[r2SCAN] AgCu2TaSe4 (space group P-42m, #111): hydrogenic donor binding energy = 381.5 meV, effective donor Bohr radius aD = 3.0 Å, static relative permittivity εr screening a point charge = 6.3
[r2SCAN] Ba2Ca4Co6I3 (space group P-6m2, #187), (0001) slab: surface energy γ = 0.30 J m⁻²